binary-encounter-Bethe (BEB) theory on Hartree-Fock orbitals with an ωB97M-V threshold predicts that gaseous SnMe3(NHMe) (name: trimethyl(methylamido)tin) (remark: this method missed its lab check) has a peak value of the total electron ionisation cross-section Q_ion of 18.2 Å².
r2SCAN+rVV10 gives a surface O atom (bonded to 2 Zr, and to Al of the adsorbate; level with the adsorbate-free surface's top heavy atom) beside intact adsorbed AlCl3 on clean monoclinic ZrO2(-111) slab (coverage 0.75 per nm²) (remark: at best metastable, as a reacted form is lower) a minimum O–Zr bond length of 2.09 Å, a longest O–Zr bond of 2.18 Å and a surface–adsorbate O–Al bond length of 1.74 Å.
DD-PBE0 predicts that interstitial molecular N2 in amorphous Ga2O3 (remark: a learned potential made the glass; not checked against measurements; a lower hop is often missed; one hop doesn't show how mobile it is) has a σ(min. single-hop Ea) over void-adjacent sites (N2 migration, q = 0) of 0.75 eV.
HSE06 predicts that Pb_Zn in zinc-blende ZnS (F-43m, No. 216) (net spin 1 μB at charge +1 and 0 μB at charge 0) has a (+1/0) charge transition level above the VBM of 1.14 eV and a (+1/0) charge transition level below the CBM of 2.24 eV.
r2SCAN ΔSCF on r2SCAN+rVV10 geometries gives an O atom (in C4FeO4; bonded to C; 3.8 Å above the adsorbate-free surface's top heavy atom; one of 2 alike) of the adsorbed product of the step Fe(CO)5 → Fe(CO)4* + CO on hydroxylated α-Al2O3(0001) surface with 15.3 bridging OH groups per nm² (coverage 0.73 per nm²) (remark: its lab check passed, but had no case like this; the product may have lower forms) an O 1s CLS in the initial-state approximation, relative to the substrate peak of 3.10 eV.
G0W0@ωB97X-D3(BJ)//ωB97X-D3(BJ) gives gaseous MoCl(PMe3) (name: chloro(trimethylphosphine)molybdenum) (remark: not checked against measurements) an ionisation energy of occupied level 13, counted from the highest, degenerate levels grouped of 15.7 eV, an ionisation energy of occupied level 14, counted from the highest, degenerate levels grouped of 16.1 eV, an ionisation energy of occupied level 15, counted from the highest, degenerate levels grouped of 18.6 eV, an ionisation energy of occupied level 16, counted from the highest, degenerate levels grouped of 22.4 eV, an ionisation energy of occupied level 17, counted from the highest, degenerate levels grouped of 23.2 eV and an ionisation energy of occupied level 18, counted from the highest, degenerate levels grouped of 25.1 eV.
HSE06 ΔSCF on r2SCAN+rVV10 geometries gives a Cl atom (bonded to Hf of the surface) of reacted SiMe2Cl2 (split into C2H6ClSi (on O) and Cl (on Hf)) on am-HfO2 with a surface OH concentration of 6.7 per nm² (coverage 0.84 per nm²) (remark: its lab check passed, but had no case like this; one small patch, and a learned potential made the glass; other products may be lower) a Cl 2p3/2 core-level binding energy (CLBE, from the surface's pre-adsorption vacuum level, aligned to one measured peak) of 202.85 eV.
PBEsol on r2SCAN geometries gives Sn_i migration in niobium(III) nitride (P-6m2, No. 187) (remark: not checked against measurements) a migration barrier within the (001) plane of 3.14 eV, an upper bound on the migration barrier for three-dimensional diffusion of 3.39 eV, a transition-state solution energy of Sn, highest saddle, vs. elemental bulk Sn of 16.95 eV, an E_int − E_min, with E_int for the true interstitial and E_min for the lowest-energy form, on a host site of 0.59 eV and an interstitial migration energy Em along a path that never takes a substitutional site of 2.89 eV.
HSE06 ΔSCF gives an In atom (bonded to 6 O at 2.07 to 2.40 Å; 3.5 Å from the defect's centre; 2.0 Å into the amorphous InGaZnO4 from the interface) at a Ga vacancy with added H (charge +1; spin moment 1 μB; 2.8 Å into the amorphous InGaZnO4 from the interface) in a stack of a-SiO2 on a-InGaZnO4 (remark: atoms' shifts narrowly missed their lab check; one small model of the interface; the mean of any spin-split line; includes a wider rearrangement of the stack) an In 3d binding energy shift relative to the average inside the defect-free amorphous InGaZnO4 of 0.56 eV.
r²SCAN gives (100) cleavage with P replacing Cu atoms at the fracture plane in copper (Fm-3m, No. 225) (3.92 P per nm² or 1 per 4 primitive cells of the plane, neutral cell, cut between atomic planes 1.79 Å apart, with P on the relaxed surface after cleaving) a work function φ (of the face with P) of 4.4 eV.
r2SCAN+rVV10//rev-vdW-DF2 predicts that TiI adsorbed on Al-terminated γ-TiAl(110) precovered with 17.5 Al per nm² (1.37 nm² cell) (remark: the same calculation in rev-vdW-DF2 missed its lab check on clean surfaces; the energy of spin polarization is rev-vdW-DF2's; the slab's lower magnetic state isn't used) has a shift in adsorption energy vs. the clean surface (positive if weaker) of 0.02 eV.
r2SCAN+rVV10//rev-vdW-DF2 gives Si3H8(a) → SiH3SiH2(a) + SiH3(a) on Si-terminated NbSi2(10-12) with 7.8 adsorbed CH3 per nm² (1.53 nm² cell) (remark: the same calculation in rev-vdW-DF2 missed its lab check on clean surfaces' barriers; the surface itself rearranges; the layer rearranges into a higher form than its reference, and a lower one may exist; the saddle has no imaginary mode on a rigid slab; may include a further rebuilding of the surface; further bonds break past the saddle) an Ea,rev (from separately adsorbed products) of 1.70 eV.
r²SCAN gives MgZnO2 (Pmc21) with Ce on 12.5% of the Mg sites (2.6×10²¹ cm⁻³) (ordered alloy, periodic array of neutral dopants, at the undoped r2SCAN lattice) (remark: not checked against measurements) a spin-orbit correction to the Fermi energy measured from the conduction band minimum of the undoped host with rigid bands at the same electron density of -0.001 eV.
PBE0-D3(BJ) on r2SCAN+rVV10 geometries predicts that the reaction Si-H + HBr → Si-Br + H2 of one molecule with one Si-H bond in a-Si:H supercell of composition H12Si108 (hydrogen atomic fraction 10%) (at one 1.49 Å bond picked for a low transition state, with the attacked Si bonded to H at 1.49, Si at 2.37, Si at 2.42 and Si at 2.48 Å, and the leaving H to 1 Si) (remark: not checked against measurements; a learned potential made the glass; some cells of the glass have a lower form) has a ΔE(free molecule + empty glass → pre-reaction complex) of -0.27 eV.
HSE06 on r2SCAN geometries predicts that interstitial Ni in a-SiCN:H with 21 at.% H (mean over cells' lowest sites) (remark: not checked against measurements; the glass is a bond-switching model; the guest binds to a flaw of the glass in some cells; charge or spin leaves the guest in some cells; this method may prefer other sites) has a (+3/+2) charge transition level above the VBM of 0.25 eV.
rev-vdW-DF2 gives a bilayer of PtSSe (S-Pt-Se from the bottom) sliding from AbC AcB to AbC BaC stacking (sites lettered from the bottom, anions in capitals) (remark: not checked against measurements) an in-plane lattice constant held at the single-layer value of 3.628 Å, a change in the electrostatic potential jump, upper minus lower vacuum of -188.5 mV and a switchable 2D polarisation (half the magnitude of the change in vertical dipole per unit area) of 0.834 pC/m.